Simulation summary

PET-MAD-S 1.6 (machine-learned potential) gives Cr₆Al₂GaB₆ in C2/m, no. 12 ((100) plane strained biaxially by +2%) a V/N of 10 A^3/atom.

r2SCAN meta-GGA predicts that Mg₅BeS₃Se₃ in P3m1, no. 156 has a V/N of 23 A^3/atom.